In migration by the vacancy mechanism in Ni3Si in Pm-3m (starting from In on Ni's site and a vacancy of Ni, whose lowest pair has In moved to Si's site, rich limits set by the pure elements or spontaneous vacancies, ignoring other compounds) was studied in RPBE on r2SCAN geometries (remark: the same calculation in r2SCAN missed its lab check; an upper bound; diffusion in real samples may be far faster), where its activation energy of diffusion with equilibrium vacancies, Ni-rich equals 2.03 eV and its activation energy of diffusion with equilibrium vacancies, Si-rich equals 1.46 eV.

Vacancy-assisted germanium migration in hexagonal NbN in #187 (at a N lattice site with a paired N vacancy, rich limits bounded by the pure elements or by spontaneously forming vacancies, no competing compounds included) was studied in RPBE on r2SCAN geometries (remark: the same calculation in r2SCAN missed its lab check; a structure wasn't relaxed in its final electronic state; diffusion in real samples may be far faster), where its activation energy of diffusion with equilibrium vacancies, Nb-rich equals 4.99 eV and its activation energy of diffusion with equilibrium vacancies, N-rich equals 6.90 eV.